Within HSE06-D3(BJ)//r2SCAN+rVV10, the reaction Sr* + 2 F* + 2 HBr(g) → Sr vacancy + SrBr2(g) + 2 HF(g) at a top Sr atom (originally bonded to 7 F) on SrF2 (111) (surface unit cell of 1.29 nm²) (remark: r2SCAN+rVV10 missed its lab check on which materials etch) is found to have an overall ΔE per removed atom of 5.69 eV.

The reaction Mn* + 2 Cl* + CNCH3(g) → Mn vacancy + MnCl2(CNCH3)(g) at a top Mn atom (originally bonded to 5 Cl) on MnCl2 (10-14) (surface unit cell of 1.58 nm²) was studied in RPBE//r2SCAN+rVV10 (remark: not checked against measurements), where its overall ΔE per removed atom equals 0.30 eV.